ordered Ga0.25Al0.75P in Cm, fixed GaAl3As4 cell / HSE06@PBE / calculated bandgap energy 2.45 eV
ZnTe in P6422 / LDA / calculated minimum direct energy gap 0.547 eV; vs observed: ZnTe (cubic, F-43m): band gap = 2.25 eV (300 K)